Simulation summary

antimony sulfoiodide (space group Pnma), neutral interstitial S, 24-atom cell, from the pure elements / PBE+D3(BJ) / defect formation energy: 1.24 eV
Al3CuPt (space group P3m1), Pd on the Pt site, under +2% of biaxial strain in the (0001) plane, 1 in 9 / GGA-PBEsol (remark: doubtful) / electronic DOS in a window of about ±0.4 eV centered on the Fermi energy: 0.243 states/eV per atom
ZnSnAsP (space group Cc), (010) surface, 12.2 Å film / HSE06@PBE / calculated lowest direct band-gap energy E_dir: 1.391 eV
ordered Sn0.25Ge0.75 (space group P3m1), neutral Sn-on-Ge antisite (site 5 of 6), 32-atom cell / r²SCAN (remark: doubtful) / electronic DOS in a window of about ±0.4 eV centered on the Fermi energy: 0.115 states/eV per atom
Zn2CdMg2O5 (space group Cm) / SevenNet-0 (machine-learned potential) / ΔE_f: -1.84 eV/atom
Al8MoTi3 (space group Imm2), neutral Ti-on-Al antisite (site 1 of 8), 24-atom cell, from the pure elements / r²SCAN / defect formation energy: 0.10 eV
GaInNAs (space group P3m1), Sn on the As site (4-fold site), 1 in 8 / GGA-PBE / electronic DOS in a window of about ±0.4 eV centered on the Fermi energy: 0.137 states/eV per atom
Ge3Si2C (space group Cm), neutral Ge vacancy defect (site 2 of 6), 36-atom cell / GFN1-xTB (tight binding) / electronic DOS in a window of about ±0.4 eV centered on the Fermi energy: 0.181 states/eV per atom
Pt2Pd2Si3Ge (space group Pm) / GGA-PBEsol / ΔE_f: -0.64 eV/atom
rock-salt sodium hydride(001) slab, 12.0 Å film / rSCAN / ionization potential (IP): 4.46 eV
scandium aluminate (space group R3c), Pb on the Al site, 25% Pb / r²SCAN / net spin magnetization integrated over the cell: 1 Bohr magnetons / highest spin magnetic moment among all atomic sites: 0.248 Bohr magnetons
Hf2N2O(100) slab (space group C2/m), 17.8 Å film / r²SCAN / CBM depth below vacuum: 2.61 eV
ordered AuBr0.5Cl0.5 (space group I41md) / GGA-PBE / average electron effective mass: 1.07 m0
cubic aluminum arsenide(110) slab, 10.0 Å film / GGA-PBEsol / ionization potential (IP): 5.34 eV; vs experiment: AlAs (F-43m): ionisation energy 6 eV
ordered Al0.75Ga0.25N (space group P-43m) / GGA-PBE / highest zone-center phonon frequency of the computed cell: 691.8 cm-1 / ΔE_mix vs. F-43m AlN and F-43m GaN: 1.281 meV/atom
TaHfSe2Te2 (space group Pm), free-standing 2D crystal, 2 layers / DFT-LDA (remark: doubtful) / work function φ: 5.11 eV
PbSi3Ge4 (space group Pm) / DFT-LDA / calculated HOMO-LUMO gap: 0.000 eV
GaAlLu2O6 (space group R3) / MACE-MPA-0 (machine-learned potential) / ΔE_mix vs. R32 LuAlO3 and R32 LuGaO3: -4.117 meV/atom
BiSb3S6 (space group Cm) / r2SCAN+D3(BJ) (remark: doubtful) / m_h* (harmonic average over directions): 1.233 m0
SnSi2O6 (space group C2/c), neutral Si vacancy defect, 36-atom cell, from the pure elements / LAK (remark: doubtful: it includes the strain energy of another functional's geometry) / defect formation energy: 15.71 eV
ordered GaTe0.5Se0.5 (space group P-3m1), free-standing 2D crystal, 1 layer / LAK (remark: doubtful) / ionization potential (IP): 5.23 eV
AlB2-type zirconium diboride(11-20) slab, 4.7 Å film / GGA-PBEsol / work function φ: 4.05 eV; vs experiment: ZrB2 (P6/mmm): work function 3.74 eV (298 K)
CsCl-type RuTi(110) slab, 12.9 Å film / GGA-PBE / electronic DOS in a window of about ±0.2 eV centered on the Fermi energy: 0.615 states/eV per atom
rock-salt lithium hydride(110) slab, 5.7 Å film / HSE / calculated electronic band gap: 4.27 eV